Simulation summary

With rSCAN, we obtain for a two-dimensional structure of MoCl3 (molybdenum trichloride) (remark: not the ground state) an ionisation energy of 5.79 eV.

Calculations on AlBAs2 (space group P-6m2, No. 187) with rVV10 (remark: doubtful) yield a c-axis length of 7.689 Å.